Task: estimate the r²SCAN result for BaLu2O4 (barium lutetium oxide) [Cmcm].
Answer: √⟨u²⟩ per Cartesian component for Ba at 0 K 0.035 angstrom, √⟨u²⟩ per Cartesian component for Lu at 0 K 0.030 angstrom and √⟨u²⟩ per Cartesian component for O at 0 K 0.056 angstrom